Simulation summary

Formula & System & Functional & Remark & F 1s XPS chemical shift referenced to the F atom bonded to N in the free NF$_3$ molecule [eV] & F 1s CLS in the initial-state approximation, relative to F bonded to N in isolated NF$_3$ molecules [eV] & Core-hole screening part of the F 1s CLS relative to F bonded to N in an isolated NF$_3$ molecule [eV] \\
\hline
fluorinated monoclinic HfO2(001), with 7.6 bridging F per nm² & F atom (bonded to Hf of the surface; F-surface Hf 1.90 Å) of reacted NF3 (split into NO (with O from the slab, with no bond to the surface) and 3 × F (on Hf)), coverage 0.95 per nm² & r2SCAN ΔSCF on r2SCAN+rVV10 geometries & not checked against measurements; one of several forms of this termination; the surface is metastable, as it has a lower form; other products may be lower & -5.07 & -3.31 & -1.76 \\